At the BLYP level, trigonal InAg2ScO4 (P-3m1) shows a theoretical band gap of 1.0 eV.

At the N12-SX level, the (010) monoclinic Bi3PS3 surface (P21/m) (10.2 Å thick) shows a theoretical min. direct gap of 0.480 eV.

At the DFT (LDA) level, the (100) surface of BaZn2Sb2 (P4/nmm) (7.6 Å film) shows a work function of 3.9 eV.

According to DFT-PBEsol, monoclinic Bi2AgSe3Cl (P21/m) has a theoretical largest energy gap near the Fermi level of 0.345 eV and a theoretical gap between the highest occupied and lowest unoccupied levels of 0.345 eV.

At the DFT-PBEsol level, cubic HoOH (F-43m) shows a maximum spin magnetic moment on a single atom of 3.839 μB.

According to DFT (LDA), neutral v_Se (site 5 of 5) in trigonal MoW3S3Se5 (P3m1) (36-atom supercell, referenced to the pure elements) (remark: doubtful: it includes the strain energy of another functional's geometry) has a formation energy E_f of 3.1 eV.

According to DFT (LDA), a (110) film of indium monophosphide (around 10 Å in thickness) has an electron affinity (EA) of 4.4 eV.

At the PBEsol+DMFT level, neutral v_O in trigonal Ti6CO2 (P-31m) (27-atom host supercell) shows a maximum long-time d-shell magnetic moment in the paramagnetic phase of 0.140 μB and a largest equal-time local magnetic moment of any d shell of 1.617 μB.

At the HISS level, neutral v_Te (site 1 of 5) in monoclinic Bi3SbSTe5 (Cm) (30-atom host supercell) shows a theoretical largest energy gap near the Fermi level of 0.526 eV and a theoretical gap between the highest occupied and lowest unoccupied levels of 0.526 eV.

At the vdW-DF2 level, orthorhombic IrRuO4 (Cmmm) (remark: doubtful: it includes the strain energy of another functional's geometry) shows a formation energy per atom of -1.2 eV per atom.

According to DFT-r2SCAN, neutral v_Se (site 3 of 3) in monoclinic Pb7Se5Te2 (C2/m) (42-atom supercell, referenced to the pure elements) has a formation energy E_f of 2.6 eV.

According to optB88-vdW, orthorhombic Zn2SrBaO4 (Amm2) has a volume per atom of 15 Å³ per atom.

At the rev-vdW-DF2 level, monoclinic Ti2ZrHfS8 (P2/m) shows a median photon energy hν for optical transitions of 2.145 eV.

At the DFT-r2SCAN level, neutral Zn_Li in tetragonal ZnLiRbSe2 (I-4m2) (25-atom host supercell) shows a mean outward displacement of first-shell atoms from the defect site of -0.049 Å and a maximum host-atom displacement of 0.104 Å.

According to DFT-r2SCAN, the (001) monoclinic AgPt4 surface (C2/m) (6.0 Å thick) has a nearest-neighbor distance averaged over all atoms of 2.596 Å, a slab thickness between the outermost nuclei of 4.643 Å and a minimum atomic pair distance r_min of 2.553 Å.

At the DFT-r2SCAN level, W_Sc (site 2 of 2) in rhombohedral Sc4C2Bi (R-3m) (with 6.25% tungsten) shows a lattice parameter a of 3.375 Å, a c-axis lattice parameter of 38.75 Å, a mean distance between the dopant and its 3 nearest neighbours of 2.053 Å and a change in cell volume per atom of -1.992 %.

According to DFT-PBEsol, Si_B (site 2 of 2) in rhombohedral Ga2InB2As5 (R3m) (1 out of 8) (remark: doubtful) has a substitution energy of -0.6 eV.

At the DFT-r2SCAN level, neutral v_O (next to 1 Mn and 2 W) in monoclinic manganese tungsten oxide (P2/c) (24-atom supercell, referenced to the pure elements) shows a formation energy E_f of 5.4 eV.

At the DFT-PBEsol level, the (001) monoclinic HgTl2Br4 surface (C2/m) (22.2 Å thick) shows an ionisation energy of 5.7 eV.

At the DFT-r2SCAN level, a neutral O interstitial in CaNi8 (I4/mmm) (27-atom cell) shows an electronic DOS in a window of about ±0.4 eV centered on the Fermi energy of 1.108 states/eV per atom, a spin polarization P close to the Fermi level of -73.70 %, a net spin magnetic moment per cell of 14.92 μB and a maximum spin magnetic moment on a single atom of 0.788 μB.

According to BEEF-vdW, neutral Li_i in trigonal RuPbTeO6 (P312) (27-atom host supercell) has a net spin magnetic moment per cell of 5 μB and a maximum spin magnetic moment on a single atom of 1.241 μB.

At the DFT-HSE06 level, the (11-20) trigonal Sn2Zn2SrBa surface (P-3m1) (9.2 Å thick) (remark: doubtful: the cells may differ in a second way, such as a distortion that only some of them made, so their differences needn't come from the stated change) shows a theoretical min. direct gap of 0.429 eV.

At the DFT-HSE06 level, orthorhombic Rh4CdMg7 (Imma) (long dopant–dopant distance) (remark: doubtful: it includes the strain energy of another functional's geometry) shows an E(pair) − E(isolated defects) of 0.013 eV.

According to DFT-PBEsol, neutral O_i in orthorhombic ZrCuScSe4 (Imma) (28-atom supercell, referenced to the pure elements) has a formation energy E_f of -1.4 eV.

According to AM05, Mg_Ti in cubic Mn4WTi (F-43m) (1 out of 4) has an electronic DOS in a window of about ±0.4 eV centered on the Fermi energy of 1.387 states/eV per atom.

At the DFT-r2SCAN level, the (110) tetragonal AlWTi2 surface (P4/mmm) (4.6 Å thick) shows a work function of 4.5 eV.

According to DFT-PBEsol, NbW2Mo4 (I4mm) (remark: without LO-TO splitting) has a highest Γ-point phonon frequency of 263 cm-1.

At the DFT (LDA) level, a (001) film of Pd4Au3 (about 10 Å thick ({110} on the underlying cubic axes), with Pt for the outermost Pd) shows an electronic DOS in a window of about ±0.2 eV centered on the Fermi energy of 1.278 states/eV per atom.

According to DFT-HSE06, the (110) tetragonal Au5Ta surface (P4/mmm) (8.2 Å thick) has an electronic DOS in a window of about ±0.2 eV centered on the Fermi energy of 0.426 states/eV per atom.

At the PBEsol+DMFT level, orthorhombic Ag3MoS4 (Fmm2) shows a theoretical band gap of 0.0 eV.

At the DFT (LDA) level, a sheet of monoclinic AsSeCl (P21/m) (number of layers: 2) shows an ionisation energy of 5.9 eV.

According to DFT-r2SCAN, orthorhombic Ti2Si3C5 (Imm2) has a lattice parameter a of 3.152 Å, a b of 16.33 Å and a c-axis lattice parameter of 4.431 Å.